First-principles data

Cd3PbSe2S2 (space group #1), Cm ordered phase, 54% dissimilar pairs by SevenNet-l3i5 (machine-learned potential) → energy relative to the Cm order with 64% unlike pairs 16.21 meV/atom